First-principles data

clean anatase TiO<sub>2</sub>(101) surface, surface Ti atom (bonded to 5 O, and to N of the adsorbate; 0.4 Å below the adsorbate-free surface's top heavy atom) beside the adsorbed product of the step SiMe3(NMe2) → SiMe3* + NMe2*, coverage = 0.86/nm2
functional: r2SCAN+rVV10
remark: the product may have lower forms
shortest bond length Ti-O: 1.94 Å
longest bond length Ti-O: 2.16 Å
bond length Ti-N (to the adsorbate): 1.90 Å